First-principles data

alpha-Al2O3 (space group R-3c), Hf on Al's site next to interstitial H, charge 0, atom: Al with 1 H at 1.77 Å and 6 O at 1.88 to 2.06 Å, 1.8 Å from the defect by PBEsol ΔSCF on r2SCAN geometries (remark: such values missed their lab check, which had only other elements) -> core-level Al 2p binding-energy shift (relative to the perfect crystal) 0.08 eV
Si(100)-(2×1), with one H on each dimer atom, etch step (*Si)2(*SiH)Si(CH3) + HF(g) → (*Si)2SiF(CH3) + *SiH2 (HF breaking the Si-Si dimer bond), 1.18 nm² cell by r2SCAN+rVV10 -> length of the new Si-F bond in the product 1.62 Å, length of the new Si-H bond in the product 1.48 Å
gas-phase dissociative ionization e⁻ + Ga(allyl)Me2 → Ga(allyl)Me⁺ + CH3 + 2 e⁻ by CCSD(T)//ωB97X-D3(BJ) (remark: not checked against measurements) -> thermochemical threshold energy at 0 K 9.16 eV
complex formation in water (C$_{3}$H$_{6}$NO$_{2}$⁻ + [Ru(H$_{2}$O)$_{6}$]³⁺ ⇌ [Ru(C$_{3}$H$_{6}$NO$_{2}$)(H$_{2}$O)$_{4}$]²⁺ + 2 H$_{2}$O), ligand, in any protonation state: β-alaninate by ωB97M-V/SMD//B3LYP-D4 with no outer waters (remark: this method missed its lab check; the method's mean absolute error on like measurements is 8.1 log units) -> log10 of the binding constant at 25 °C 29.3, standard Gibbs energy of reaction at 25 °C -167.0 kJ/mol